{"formula": "Al3 P1 Sb2", "sg": "P3m1", "case": "V(Sb) (q = 0) (site 2 of 4), periodic cell with 36 atoms", "xc": "PBEsol", "computed gap between filled and empty levels [eV]": 0.000}